According to GGA-PBEsol, MgCdHg2Te4 in No. 6 has a Debye temperature from elastic constants of 146.2 K.